Calculated properties

When Ba7Cl2F12 [No. 174] is calculated with DFT-r2SCAN, the electron DOS effective mass is 0.68 m_0, the N_c at 300 K is 1.4e+19 cm⁻³, the energy separation to the next conduction band is 0.69 eV, the m_h is 8.4 m_0, the density of states effective mass of holes is 8.6 m_0 and the N_v at 300 K is 6.3e+20 cm⁻³. When Sn2MgTe3 [No. 70] is calculated with r2SCAN+rVV10, the electron DOS effective mass is 0.42 m_0, the N_c at 300 K is 6.7e+18 cm⁻³, the energy separation to the next conduction band is 0.10 eV, the m_h is 0.32 m_0, the density of states effective mass of holes is 0.88 m_0 and the N_v at 300 K is 2.1e+19 cm⁻³. When ScAg4Y3S8 [No. 166] is calculated with r2SCAN+rVV10, the electron DOS effective mass is 2.1 m_0, the N_c at 300 K is 7.5e+19 cm⁻³, the energy separation to the next conduction band is 0.00 eV, the m_h is 0.71 m_0, the density of states effective mass of holes is 2.7 m_0 and the N_v at 300 K is 1.1e+20 cm⁻³. When CdNaP [No. 62] is calculated with DFT-r2SCAN, the electron DOS effective mass is 0.077 m_0, the N_c at 300 K is 5.4e+17 cm⁻³, the energy separation to the next conduction band is 0.42 eV, the m_h is 0.61 m_0, the density of states effective mass of holes is 1.0 m_0 and the N_v at 300 K is 2.6e+19 cm⁻³. When CsTl2LaCl6 [R3] is calculated with r2SCAN+rVV10, the electron DOS effective mass is 20 m_0, the N_c at 300 K is 2.3e+21 cm⁻³, the energy separation to the next conduction band is 0.05 eV, the m_h is 3.1 m_0, the density of states effective mass of holes is 2.7 m_0 and the N_v at 300 K is 1.1e+20 cm⁻³. We ran r2SCAN+rVV10 on ditin trioxide (Sn2O3) [No. 148] and found that its electron DOS effective mass is 3.9 m_0, its N_c at 300 K is 2e+20 cm⁻³, its energy separation to the next conduction band is 0.66 eV, its m_h is 0.70 m_0, its density of states effective mass of holes is 0.70 m_0 and its N_v at 300 K is 1.5e+19 cm⁻³. When GdHoCu2O4 [P-3m1] is calculated with DFT-r2SCAN, the electron DOS effective mass is 2.3 m_0, the N_c at 300 K is 9e+19 cm⁻³, the ΔE to next CB (same spin) is 0.04 eV, the m_h is 3.9 m_0, the density of states effective mass of holes is 14 m_0 and the N_v at 300 K is 1.3e+21 cm⁻³. We ran DFT-r2SCAN on K4FrF5 [No. 12] and found that its electron DOS effective mass is 0.48 m_0, its N_c at 300 K is 8.3e+18 cm⁻³, its energy separation to the next conduction band is 1.37 eV, its m_h is 41 m_0, its density of states effective mass of holes is 23 m_0 and its N_v at 300 K is 2.8e+21 cm⁻³.